- Ca-doped polar orthorhombic (Pca2_1) HfO2 with Ca on 3.12% of cation sites, compensating vacancies on 1.56% and uncompensated vacancies on 3.12% of the O sites, no applied stress, one SQS realization with cell contents Hf31CaO61: r²SCAN+rVV10 (remark: not checked against measurements) Hill average of the bulk modulus, K_H 215 GPa, VRH shear modulus 108 GPa
- polar orthorhombic (Pca21) Hf0.75Zr0.25O2 with Ge on 3.12% of the cation sites, no applied stress, one SQS realization with cell contents Hf23Zr8GeO64: PBEsol (remark: not checked against measurements) Hill average of the bulk modulus, K_H 207 GPa, VRH shear modulus 105 GPa
- HfO2 (polar orthorhombic, Pca2_1) co-doped with Al on 3.12% and Sc on 3.12% of cation sites, with charge-compensating vacancies on 1.56% of the O sublattice, no applied stress, one SQS realization with cell contents Hf30AlScO63: HSE06 (remark: not checked against measurements) Hill average of the bulk modulus, K_H 203 GPa, VRH shear modulus 107 GPa
- polar orthorhombic (Pca21) HfO2 with Y on 6.25% of the cation sites and V on 6.25% of the cation sites, no applied stress, one SQS realization with cell contents Hf28Y2V2O64: r²SCAN (remark: not checked against measurements) Hill average of the bulk modulus, K_H 164 GPa, VRH shear modulus 88 GPa
- polar orthorhombic (Pca21) HfO2 with Sr on 3.12% of the cation sites and Mo on 3.12% of the cation sites, stress-free, one quasi-random Hf30SrMoO64 cell: r²SCAN (remark: not checked against measurements) Hill average of the bulk modulus, K_H 192 GPa, VRH shear modulus 107 GPa
- Hf0.5Zr0.5O2 (polar orthorhombic, Pca2_1) co-doped with La on 6.25% and Y on 6.25% of cation sites, with charge-compensating vacancies on 3.12% of the O sublattice, no applied stress, one SQS realization with cell contents Hf14Zr14La2Y2O62: r²SCAN+rVV10 (remark: not checked against measurements) Hill average of the bulk modulus, K_H 205 GPa, VRH shear modulus 91 GPa
- Hf0.5Zr0.5O2 (polar orthorhombic, No. 29) doped with Al on 6.25% of cation sites and Cl on 3.12% of anion sites, no applied stress, one SQS realization with cell contents Hf15Zr15Al2O62Cl2: LDA (remark: not checked against measurements; uncertain, as one strain is very soft) Hill average of the bulk modulus, K_H 203 GPa, VRH shear modulus 103 GPa
- polar orthorhombic (Pca21) Hf0.25Zr0.75O2 with Si on 6.25% of the cation sites, no applied stress, one SQS realization with cell contents Zr23Hf7Si2O64: HSE06 (remark: not checked against measurements; the polar phase is strongly distorted; a more distorted form of the stress-free polar phase is lower; uncertain, as one strain is very soft) Hill average of the bulk modulus, K_H 166 GPa, VRH shear modulus 73 GPa
- Al/P co-substituted Hf0.5Zr0.5O2 (monoclinic, P21/c) with cation fractions of 6.25% and 6.25%, respectively, no applied stress, one SQS realization with cell contents Hf14Zr14Al2P2O64: r²SCAN+rVV10 (remark: not checked against measurements; a more distorted form of the stress-free monoclinic phase is lower) Hill average of the bulk modulus, K_H 193 GPa, VRH shear modulus 86 GPa
- polar orthorhombic (Pca21) HfO2 with Se on 3.12% of the anion sites, stress-free, Hf32O62Se2 cell: PBEsol (remark: not checked against measurements) Hill average of the bulk modulus, K_H 207 GPa, VRH shear modulus 94 GPa
- Hf0.5Zr0.5O2 (polar orthorhombic, No. 29) doped with Y on 3.12% of cation sites and F on 1.56% of anion sites, no applied stress, one SQS realization with cell contents Zr16Hf15YO63F: PBEsol (remark: not checked against measurements) Hill average of the bulk modulus, K_H 212 GPa, VRH shear modulus 106 GPa